| compound | space group | theory | result |
|---|---|---|---|
| Ba3Pt2Zn2As4 | P-3m1 | r²SCAN+rVV10 | computed E<sub>g</sub> 0.00 eV |
| Y<sub>2</sub>CaTe<sub>3</sub> | #71 | r²SCAN+rVV10 | smallest principal value of ħω_p 3.69 eV; solar absorptivity of a planar surface 54 %; negative of the ratio of the real to the imaginary part of the permittivity at 633 nm 0.00; power reflection coefficient at 633 nm 13 %; light transmittance τ<sub>v</sub> of a layer of thickness 200 nm under daylight illumination 8 %; reflectance difference between polarizations at 633 nm 6 points |